Computed values

Task: estimate the GGA-PBEsol result for Co1 Ge1 Ni1 (space group I4mm, #107) (remark: doubtful).
Answer: net magnetization 0.11 μB/atom

Task: estimate the r²SCAN result for Al1 Co4 Mn3 (space group Cmcm, #63).
Answer: net magnetization 1.51 μB/atom

Q: What does r²SCAN give for K3ErV2O8 (space group P-3m1)?
A: The net magnetization is 0.21 μB/atom.

Task: estimate the HSE result for RhCo2Pt2Al5 (space group P4/mmm).
Answer: net magnetization 0.25 μB/atom

Task: estimate the GGA-PBEsol result for Al5 Cu4 Mn1 (space group P4/mmm, #123) ((100) plane strained biaxially by -1.5%).
Answer: net magnetization 0.10 μB/atom

Task: estimate the AM05 result for Ni2 Si1 (space group P63/mmc, #194) (using the Pd2Si cell parameters).
Answer: net magnetization 0.00 μB/atom

Q: What does GGA-PBEsol give for Ga1 Gd1 Hg1 (space group P63/mmc, #194) (+1% uniaxial deformation along [1-100])?
A: The net magnetization is 2.47 μB/atom.

Q: What does HSE give for Co3 O6 Rb1 (space group C2/m, #12) ((010) plane strained biaxially by +2%)?
A: The net magnetization is 0.20 μB/atom.

Q: What does LDA+U give for Br2 Cl1 Ti1 (space group Ama2, #40)?
A: The net magnetization is 0.07 μB/atom.

Q: What does BLYP give for Ni6 Pd1 Pt1 (space group P-6m2, #187) (↑↓↑↓ spin stacking of (0001) planes)?
A: The net magnetization is 0.02 μB/atom.

Q: What does r²SCAN give for Ce2PtRh5B2 (space group I4/mmm)?
A: The net magnetization is 0.10 μB/atom.

Q: What does BEEF-vdW give for Fe4 Ga3 Zn1 (space group R-3m, #166) (-2.4% uniaxial deformation along [1-100])?
A: The net magnetization is 0.52 μB/atom.

Task: estimate the mTASK result for Cs1 F6 Mn1 (space group R-3m, #166).
Answer: net magnetization 0.25 μB/atom

Task: estimate the HSE result for HfZrMoSe6 (space group P312).
Answer: net magnetization 0.25 μB/atom

Task: estimate the LDA (VWN) result for Ni1 O6 Sr2 Te1 (space group Immm, #71) (all spins aligned parallel).
Answer: net magnetization 0.14 μB/atom

Task: estimate the GGA-PBEsol result for Fe1 O6 Ru1 Sb2 (space group P4/mmm, #123).
Answer: net magnetization 0.54 μB/atom